Simulation summary

amorphous SiO2 with 4.1 OH per nm², reaction O-H* + MoO2Cl2 → O-MoO2Cl* + HCl at a full inhibitor layer of trimethoxy(propyl)silane (bound by Si(nPr)(OMe)3 + H* → SiC5H13O2* + CH4O; 2.8 per nm²), 1.45 nm² cell by optB88-vdW//r2SCAN+rVV10 (remark: not checked against measurements; one patch of a glass that a learned potential made; the slab has a lower form) -> apparent activation energy relative to the separated reactants 0.95 eV, surface reaction barrier starting from the adsorbed state 1.46 eV, reaction energy from the separated reactants to the adsorbed products 0.90 eV, ΔE_rxn (separated reactants → separated products) 0.59 eV